Simulation summary

r2SCAN predicts that Fe1 Hf2 Li1 O6 in R3 (remark: doubtful) has a hole eff. mass (directional harmonic avg.) of 2.927 m0.
r2SCAN predicts that a sheet of Al2Se5 in C2/m (1 layer) has a hole eff. mass (directional harmonic avg.) of 1.448 m0.
r2SCAN+D3(BJ) predicts that Au1 Se3 Sr1 Y1 in P2_1/m has a hole eff. mass (directional harmonic avg.) of 0.429 m0.
HSE06 gives NaLiInGaS4 in I-4 a hole eff. mass (directional harmonic avg.) of 0.959 m0.
vdW-DF3-opt1 predicts that LiS in Fmmm has a hole eff. mass (directional harmonic avg.) of 0.786 m0.
PBEsol predicts that SrCaSe2S2 in Pnc2 has a hole eff. mass (directional harmonic avg.) of 0.442 m0, a Hill-averaged shear modulus G_H of 31.22 GPa, an E_Hill of 78.31 GPa, a maximum phonon frequency at Γ (simulation cell) of 372.1 cm⁻¹, a mixing energy relative to SrCaSe4 and SrCaS4 in the P4/nbm structure of 16.13 meV atom⁻¹ and a Poisson's ratio (Voigt–Reuss–Hill average) of 0.254.
mBJ gives Sr2LaSc3Sn2O12 in R3 a hole eff. mass (directional harmonic avg.) of 2.323 m0.
PBEsol gives Ba2 S1 Sr4 Te5 in P-1 a hole eff. mass (directional harmonic avg.) of 0.371 m0, a Hill-averaged shear modulus G_H of 21.32 GPa, an E_Hill of 53.40 GPa, a maximum phonon frequency at Γ (simulation cell) of 183.6 cm⁻¹, a mixing energy relative to BaSr2S3 and BaSr2Te3 in the C2/c structure of 24.50 meV atom⁻¹ and a Poisson's ratio (Voigt–Reuss–Hill average) of 0.252.
r2SCAN gives Ag1 O3 P1 S1 Zn1 in P1 (remark: doubtful) a hole eff. mass (directional harmonic avg.) of 2.303 m0.
PBEsol+D3(BJ) predicts that Cd2 S3 Te1 Zn2 in Cm has a hole eff. mass (directional harmonic avg.) of 0.344 m0.
SG4 predicts that Ge1 In1 Te3 in P-31m (remark: doubtful) has a hole eff. mass (directional harmonic avg.) of 0.398 m0.
PBEsol gives Al4 As2 P1 Sb1 in I-42m a hole eff. mass (directional harmonic avg.) of 0.272 m0, a Hill-averaged shear modulus G_H of 37.74 GPa, an E_Hill of 95.98 GPa, an elastic modulus C11 of 104.6 GPa and an elastic modulus C12 of 52.61 GPa.
r2SCAN gives Cs2LiAgBr2Cl2 in Pmm2 a hole eff. mass (directional harmonic avg.) of 1.454 m0 and a median optical excitation energy of 9.598 eV.
r2SCAN gives Ba2SiSe5 in Cm a hole eff. mass (directional harmonic avg.) of 0.830 m0.
r2SCAN predicts that As1 Cl6 Li1 Na1 Rb1 in R3 (remark: doubtful) has a hole eff. mass (directional harmonic avg.) of 5.319 m0.
vdW-DF3-opt1 predicts that Mg1 Sb2 Sn1 in I-42d (remark: doubtful: the gap is so narrow that the bands may be inverted) has a hole eff. mass (directional harmonic avg.) of 0.076 m0.
r2SCAN+SOC predicts that Cs5AuAs2 in R-3m has a hole eff. mass (directional harmonic avg.) of 0.811 m0.
PBEsol predicts that CsLiCdO2 in C2/m (remark: doubtful) has a hole eff. mass (directional harmonic avg.) of 2.077 m0.
HSE06 predicts that Br5 I1 Ir2 in P1 has a hole eff. mass (directional harmonic avg.) of 1.709 m0.
r2SCAN predicts that Ba4 Cl1 Sb1 Te2 in I4/mmm has a hole eff. mass (directional harmonic avg.) of 0.411 m0.
r2SCAN gives Be1 Br4 Cu2 in I-42m a hole eff. mass (directional harmonic avg.) of 1.355 m0.
PBEsol gives Ba2 Hf3 O8 in C2/m (remark: doubtful) a hole eff. mass (directional harmonic avg.) of 2.774 m0.
rev-vdW-DF2 gives Mo4 S6 Se1 Te1 in P1 a hole eff. mass (directional harmonic avg.) of 0.905 m0 and a mixing energy relative to Mo2S3Te and Mo2S3Se in the Cm structure of 0.463 meV atom⁻¹.
PBEsol predicts that Ag1 Be1 Na1 Se4 Si1 in I-4 has a hole eff. mass (directional harmonic avg.) of 1.183 m0, a Hill-averaged shear modulus G_H of 11.84 GPa, an E_Hill of 32.86 GPa, an elastic modulus C11 of 81.02 GPa, an elastic modulus C12 of 44.82 GPa and an elastic modulus C13 of 43.92 GPa.
PBEsol predicts that Cd4Sn2Se3S5 in Pm has a hole eff. mass (directional harmonic avg.) of 0.383 m0 and a mixing energy relative to Cd2SnSe4 and Cd2SnS4 in the I-42m structure of 1.493 meV atom⁻¹.
PBEsol predicts that As2 Cs2 Ga2 O1 in C2/m (remark: doubtful) has a hole eff. mass (directional harmonic avg.) of 0.454 m0.
LDA predicts that a two-dimensional (2D) nanosheet of Ge1 I4 Pb1 in C2/m (thickness of 3 layers) (remark: doubtful) has a hole eff. mass (directional harmonic avg.) of 1.194 m0.
TASK predicts that Ba1 O6 Sn1 Sr1 Ti1 in F-43m (remark: doubtful) has a hole eff. mass (directional harmonic avg.) of 1.100 m0.
EV93 gives InAl5As6 in C2 a hole eff. mass (directional harmonic avg.) of 0.260 m0.
r2SCAN gives Br5 Cs2 Li1 Na2 in C2/m (remark: doubtful) a hole eff. mass (directional harmonic avg.) of 3.240 m0.
PBEsol predicts that Bi1 Cs3 Te3 in R3m has a hole eff. mass (directional harmonic avg.) of 1.336 m0.
r2SCAN+D3(BJ) gives In2 S5 Sb2 Te1 in Cm (remark: doubtful) a hole eff. mass (directional harmonic avg.) of 0.660 m0.